DFT results

## HfPtSe2Te2 [P-3m1, no. 164], neutral Se_Te, supercell of 24 atoms
r2SCAN+rVV10 results
electronic density of states near the Fermi level (within about 0.4 eV): 0.151 states/eV per atom

## HBiSe2O6, neutral V_O (site 4 of 6) in a sheet, supercell of 30 atoms
DFT (PBEsol) results
remark: doubtful
ionization energy: 5.17 eV

## BaCdS2 [Pnma, no. 62], (0 0 1)-oriented surface, 6.9 Å slab
DFT-LDA results
ionization energy: 6.08 eV

## URh2Si2 [Fmmm, no. 69]
r2SCAN meta-GGA results
electronic density of states near the Fermi level (within about 0.4 eV): 0.568 states/eV per atom
max. atomic spin moment m_s: 2.227 μB
experimental value: URh2Si2 (ThCr2Si2 type, I4/mmm): ordered moment 2 μB (for U)

## CdSnGe2O6 [C2/c], (010) surface, 10.0 Å film
r2SCAN meta-GGA results
ionization energy: 5.52 eV

## Pb2Cd5Te7 [P1, no. 1], neutral V_Te (site 1 of 7), supercell of 28 atoms
HSE06 hybrid DFT results
calculated largest spacing between adjacent energy levels near the Fermi level: 1.233 eV
calculated E_LUMO − E_HOMO: 1.233 eV

## CdZn5S3Se3 [R3], neutral S vacancy (site 1 of 3), 24-atom cell
HSE06 hybrid DFT results
calculated largest spacing between adjacent energy levels near the Fermi level: 2.344 eV
calculated E_LUMO − E_HOMO: 2.344 eV

## Au2AgZn4 [R-3m], (0001) surface, 13.8 Å film
r2SCAN meta-GGA results
surface formation energy: 0.92 J/m2

## In4AlN5 [Cm, no. 8], neutral Al_i, supercell of 30 atoms
r2SCAN meta-GGA results
largest displacement magnitude among host-lattice atoms: 0.361 angstrom

## YGeS [I4/mmm]
rev-vdW-DF2 results
electronic density of states near the Fermi level (within about 0.2 eV): 0.345 states/eV per atom

## CoSb2F12 [P-1], sheet, 2 layers
DFT-LDA results
calculated energy gap: 0.00 eV

## La4N2O3 [C2/m], (010) surface, 7.3 Å film
r2SCAN meta-GGA results
surface formation energy: 1.03 J/m2

## LiScSi2O6 clinopyroxene [C2/c, no. 15], (0 0 1)-oriented surface, 5.0 Å slab
HISS results
electron affinity: 2.31 eV

## SnCd2HgS4 [I-4, no. 82]
r2SCAN meta-GGA results
directional harmonic mean hole mass ⟨1/m_h*⟩⁻¹: 0.906 m₀

## Ag3Te [P63/mmc], (0001) surface, 9.5 Å film
optB86b-vdW results
electronic density of states near the Fermi level (within about 0.2 eV): 0.238 states/eV per atom

## La6Co2N [C2/m], (110) surface, 11.2 Å film
HSE06 hybrid DFT results
vacuum work function: 2.49 eV

## BaSn3 [I4/mmm]
r2SCAN meta-GGA results
calculated density: 6.445 g/cm³
average nearest-neighbor distance ⟨d_NN⟩: 3.144 angstrom
a: 8.677 angstrom
c-axis length: 13.51 angstrom
average bond length from Sn to its 5 closest atoms: 3.110 angstrom

## Au2Ag3Zn6, thin (001)-oriented layer, roughly 10 angstroms thick, using the ordered phase's crystallographic axes, outermost gold atoms replaced by platinum
DFT (PBEsol) results
vacuum work function: 4.77 eV

## Ca2IrRhAl [Imm2, no. 44]
HSE06 hybrid DFT results
electronic density of states near the Fermi level (within about 0.4 eV): 0.327 states/eV per atom

## ScZrAl [I4mm], (100) surface, 11.0 Å film
HSE06 hybrid DFT results
remark: doubtful: it includes the strain energy of another functional's geometry
surface formation energy: 1.79 J/m2

## VAlO3 [P21/m, no. 11], (0 0 1)-oriented surface, 14.0 Å slab
HSE06 hybrid DFT results
remark: not the ground state
surface formation energy: 0.58 J/m2

## SrO2 [Immm]
HSE06 hybrid DFT results
calculated smallest direct gap: 4.426 eV

## BaPbAl4O8 [Pm]
SevenNet-l3i5 (machine-learned potential) results
bulk elastic modulus: 71 GPa

## ScNaNb2O7 [C2, no. 5]
PET-OMat-S (machine-learned potential) results
bulk elastic modulus: 92 GPa